DFT results

a free-standing (101) film of 6 cation layers cut from rutile (P42/mnm) GeO2, 2×1 cell, with 6 H2O taken up on each face per 46 Å² cell / r2SCAN+rVV10 (remark: not checked against measurements) / surface stress along the 8.81 Å cell edge (tensile positive) -1.95 N/m / diagonal component of the surface stress tensor perpendicular to the 8.81 Å lattice vector (tension taken as positive) -2.02 N/m / abs. shear surface stress (along the 8.81 Å cell axis) 0.05 N/m